{"compound": "gas-phase oxidative-addition pathway from RuCl₄ + N₂H₄ to Ru(NH₂)₂Cl₄", "method": "ωB97X-D3(BJ)", "remark": "spin-contaminated; a species has a lower, rearranged form; the path may end in a higher isomer of the product", "Hirshfeld charge on the Ru in the product [e]": 0.56}
{"compound": "gas-phase reaction Ru(dmbd)(CO)2 + C6H5OH → RuH(OC6H5)(dmbd)(CO)2", "system": "second reactant: a molecular model of a phenolic hydroxyl; surface modeled: an oxidised carbon mask, or a resist; dmbd: 2,3-dimethylbutadiene", "method": "ωB97X-D3(BJ)", "Hirshfeld charge on the Ru in the product [e]": 0.33}